DFT results

Crystal	Space group	System	Method	Remark	Result
FeSi-type PtAl	-	Fe_Pt center, 1/16 substitution	DFT (PBEsol)	-	N(E) within ~0.4 eV of E_F 0.317 states/eV per atom; spin polarisation near the Fermi level -26.64 %; total spin moment per cell 2.05 μ_B; highest spin moment of any atom 1.763 μ_B
AgCu2Al	Pmmn	-	DFT (r2SCAN)	-	enthalpy of formation -0.08 eV per atom
Ag3Te	P63/mmc	(10-11)-oriented surface, 10.6-Å-thick slab	optB86b-vdW	-	computed E_g 0.00 eV
Pd2CuSn	P4/mmm	neutral v_Pd center (next to 4 Cu, 4 Pd and 4 Sn), 32-atom simulation cell	HSEsol	-	N(E) within ~0.4 eV of E_F 0.376 states/eV per atom
HfAuAg	-	(110) film, about 8 Å thick, with Hg for the outermost Ag	DFT-LDA	-	E_vac − E_F 4.37 eV
V4AuC2S	P-6m2	(11-20)-oriented surface, 7.5-Å-thick slab	HISS	doubtful: it includes the strain energy of another functional's geometry	surface energy per unit area 2.22 J m⁻²
Ba2MgBiO6	Fm-3m	Ca_Mg center, 1/4 substitution	DFT (r2SCAN)	-	substitution energy E_sub -0.22 eV
CaPdCuGa2	I-4m2	(100)-oriented surface, 4.2-Å-thick slab	PET-MAD-S 1.6 (machine-learned potential)	-	surface energy per unit area 1.05 J m⁻²
PbSn3Se4	Cmmm	neutral Pb-on-Sn antisite (site 1 of 2), 32-atom cell	OFR2	-	computed gap between the highest occupied and lowest unoccupied levels 0.000 eV
FeGa3	P42/mnm	Li substituting for Ga (3-fold site), 1 in 24	DFT (r2SCAN)	doubtful	unit-cell parameter a 6.174 angstrom; cell length c 6.580 angstrom; average distance from the dopant site to its 3 nearest neighbors 2.533 angstrom; relative change in volume per atom 0.916 %
Sn4S3Se2Te3	P3m1	-	GAM	-	N(E) within ~0.4 eV of E_F 0.256 states/eV per atom
MgTiIrPt	I-4m2	(100)-oriented surface, 10.3-Å-thick slab	WC	-	E_vac − E_F 4.44 eV